rev-vdW-DF2 predicts that the (100) surface of LaCu2Ge2 (I4/mmm) (6.4 Å film) has a work function φ of 4.02 eV.
DFT-PBE predicts that a two-dimensional crystal of monoclinic S$_4$SnTi (C2/m) (layer count 2) has a work function φ of 6.33 eV.
DFT-PBEsol predicts that the monoclinic Au$_3$Cd$_2$(001) surface (C2/m) (t$_{film}$ = 4.7 Å) has a work function φ of 4.31 eV.
DFT-r2SCAN predicts that the orthorhombic LaTh$_3$Zn$_2$(110) surface (Fmm2) (t$_{film}$ = 7.3 Å) has a work function φ of 3.10 eV.
DFT-r2SCAN predicts that the (100) surface of PdPtSn8 (C222) (12.9 Å film) has a work function φ of 4.33 eV.
DFT (LDA) gives the orthorhombic Si$_2$Zr(001) surface (Cmcm) (t$_{film}$ = 3.7 Å) a work function φ of 4.40 eV. As measured, Si2Zr (Cmcm) has a work function of 3.9 eV (approximate mid-value of reported values).
r2SCAN+rVV10 predicts that substitutional Se on the P site (Se$_{P}$) (site 5 of 6) in a sheet of ordered Ge$_{0.5}$Si$_{0.5}$P (16.7% Se substitution) (remark: doubtful) has a work function φ of 4.14 eV.
DFT-PBEsol gives the cubic InNaPbPt(110) surface (F-43m) (t$_{film}$ = 7.3 Å) a work function φ of 3.17 eV.
DFT (LDA) gives the monoclinic NiPd(100) surface (C2/m) (t$_{film}$ = 17.1 Å) a work function φ of 5.34 eV.
DFT-PBEsol gives the rhombohedral GeSb$_2$Se$_2$Te$_2$(10-11) surface (R-3m) (t$_{film}$ = 3.5 Å) a work function φ of 4.79 eV.
DFT-PBE predicts that the B27 BFe(001) surface (t$_{film}$ = 8.0 Å) has a work function φ of 4.70 eV. In the lab, BFe (Pnma) shows a work function of 3.6 eV.
DFT (LDA) predicts that a two-dimensional crystal of ordered Hf$_{0.5}$Ti$_{0.5}$TeSe has a work function φ of 5.25 eV.
BLYP gives the orthorhombic N$_2$VW(100) surface (Imm2) (t$_{film}$ = 8.4 Å) a work function φ of 4.24 eV.
DFT-r2SCAN predicts that the (100) surface of CaPd2As2 (I4/mmm) (6.4 Å film) has a work function φ of 4.11 eV.
WC predicts that the fluorite-type CoSi$_2$(111) surface (t$_{film}$ = 12.2 Å) has a work function φ of 5.06 eV. In the lab, CoSi2 (Fm-3m) shows a work function of 4.62 eV (polycrystal).
DFT-PBE predicts that a slab cut parallel to the (10-10) plane of NiSn$_2$Zn (thickness of about 7 Å, with substitution of the outermost Sn by In) has a work function φ of 3.82 eV.
DFT-PBEsol predicts that the (11-20) surface of ZrRuN2 (R-3m) (8.2 Å film) has a work function φ of 4.04 eV.
DFT-r2SCAN predicts that the AlB2-type B$_2$V(11-20) surface (P6/mmm) (t$_{film}$ = 7.5 Å) has a work function φ of 5.24 eV. Experiment gives B2V (P6/mmm) a work function of 3.88 eV (probably effective work function, type uncertain, thermionic emission).
DFT-PBEsol predicts that the orthorhombic CaCdPt$_2$Sr(010) surface (Imm2) (t$_{film}$ = 5.8 Å) has a work function φ of 3.51 eV.
DFT-PBEsol gives the orthorhombic CNNbTa(100) surface (Pmm2) (t$_{film}$ = 7.8 Å) a work function φ of 3.94 eV.
DFT (LDA) gives the orthorhombic HfN$_3$NbZr(010) surface (Imm2) (t$_{film}$ = 8.9 Å) a work function φ of 2.64 eV.
rVV10 gives the alpha-SiZr(010) surface (t$_{film}$ = 3.8 Å) a work function φ of 3.99 eV.
DFT-PBEsol predicts that the distorted 1T-NbTe$_2$(010) surface (t$_{film}$ = 5.4 Å) has a work function φ of 5.15 eV.
DFT-PBE predicts that the trigonal Mo$_2$W(10-10) surface (P-3m1) (t$_{film}$ = 3.8 Å) has a work function φ of 4.07 eV.